* AlCsC2S5O (P1): SevenNet-0 (machine-learned potential) formation energy -0.54 eV/atom
* MgZr3C (Pm-3m): MS2 computed band gap 0.00 eV
* Si3C (R3m), under 7.5 GPa: r²SCAN+rVV10 computed band gap 0.00 eV
* Al4Ni3Fe (P4/mmm): DFT-PBEsol (remark: without LO-TO splitting) highest zone-center phonon 371 cm-1
* In2NAs (P-4m2): DFT-PBEsol bulk modulus 84 GPa
* AlGa4BP6 (P3m1): DFT-HSE06 computed smallest direct gap 1.504 eV
* Ti5MoC3N3 (P3m1): PET-MAD-S 1.6 (machine-learned potential) bulk modulus 271 GPa
* SnSi5C6 (P3m1): evGW0@PBEsol computed band gap 1.53 eV